RPBE run on interstitial H at the Σ5 (310)[001] symmetric tilt grain boundary in RhAl with the CsCl structure, Γ = 1/0.84 atoms/nm² (remark: not checked against measurements) finished: ΔE_seg for the preferred segregation site, vs an interstitial site in bulk RhAl (<0 = bound) = -1.30 eV